DFT results

HSE06@PBE run on B2NP (P3m1, no. 156), (11-20) surface, 8.7 Å slab finished: calculated band gap = 1.71 eV